Simulation summary

## Cd4SSeTe2 (Amm2)
r2SCAN results
theoretical widest band gap in the vicinity of the Fermi level: 0.899 eV
theoretical electronic gap between occupied and empty levels: 0.899 eV

## Nb2MoN3 (P-6m2), F incorporated on the N sublattice (F_N) (site 2 of 3), 1/24 substitution
r2SCAN results
cell length a: 2.954 Å
lattice constant c: 16.74 Å
avg. dopant–NN distance (6 neighbors): 2.307 Å
per-atom volume change ΔV/V0: 0.903 %

## Y3CuAl3Si2 (P31m), Sn incorporated on the Al sublattice (Sn_Al), 1/9 substitution
HSE06 results
remark: doubtful: it includes the strain energy of another functional's geometry
substitution energy: 0.34 eV

## Cd3Hg2S2Te3 (11-20) surface (R3m), 8.8 Å thick film
HSE06 results
conduction band minimum below the vacuum level: 3.99 eV